| Crystal | Symmetry | Functional | Remark | Formation energy per atom [eV per atom] |
|---|---|---|---|---|
| InAlGa2P4 | Amm2 | LDA | - | -0.38 |
| orthorhombic Cs$_2$NaInBr$_3$Cl$_3$ | #42 | r²SCAN+D3(BJ) | - | -1.93 |
| orthorhombic intermetallic SrLaGa$_2$ | #38 | MS2 | doubtful: it includes the strain energy of another functional's geometry | -0.47 |
| tetragonal intermetallic Ti$_3$TaIn$_2$ | #123 | HSE06 | - | -0.17 |
| tetragonal silver lithium aluminum selenide (AgLiAl$_2$Se$_4$) | #82 | r²SCAN | - | -1.01 |
| orthorhombic Hg$_2$Cd$_2$SeTe$_3$ | #42 | PET-OMAD-S (machine-learned potential) | - | -0.28 |
| YAg4Zn2 | I4/mmm | AM05 | doubtful: it includes the strain energy of another functional's geometry | -0.20 |
| orthorhombic barium gold tin sulfide (BaAu$_2$SnS$_4$) | #23 | rSCAN | doubtful: it includes the strain energy of another functional's geometry | -0.88 |